| Formula | Case | Theory | Remark | Result |
|---|---|---|---|---|
| aqueous conversion of [Pd(SO4)(OH)(H2O)2]⁻ (square planar, singlet, ligand bound by 1 sulfuryl O) to [Pd(SO4)(OH)(H2O)]⁻ (square planar, singlet, ligand bound by 2 sulfuryl O) | balanced by liquid water; ligand, in any protonation state: sulfate | r²SCAN-D4/SMD//B3LYP-D4 with no outer waters | not checked against measurements | standard Gibbs energy change at 25 °C 3.2 kJ/mol |
| rock salt AlN with Sr on 8.33% of the cation sites and Hf on 8.33% of the cation sites | stress-free, one quasi-random Al40Sr4Hf4N48 cell | r²SCAN+rVV10 | - | mean Bader charge of Al 2.52 e; mean Bader charge of Hf 2.40 e; mean Bader charge of Sr 1.38 e; mean Bader charge of N -2.41 e |
| cubic BN | Mo_i center, electrically neutral | r²SCAN | - | distance from Mo to N (the nearest N) 2.05 Å; stretching force constant between Mo and N (the nearest N) 19.0 eV/Å²; distance from Mo to N (the 2nd to 3rd nearest N) 2.05 Å; stretching force constant between Mo and N (the 2nd to 3rd nearest N) 17.8 eV/Å²; distance from Mo to N (the 4th to 6th nearest N) 2.07 Å; stretching force constant between Mo and N (the 4th to 6th nearest N) 17.9 eV/Å² |
| amorphous gallium zinc oxide (1:1 Ga:Zn) with one O replaced by F | O site originally coordinated by Ga (1.83 Å) and three Zn (1.97, 2.07 and 2.31 Å) | HSE | a learned potential made the glass; not checked against measurements; one site in one model | Fermi level, counted upwards from the conduction band minimum, at which the ion takes two electrons and parts into a neutral O vacancy and a distant ion (charge +1) -0.05 eV |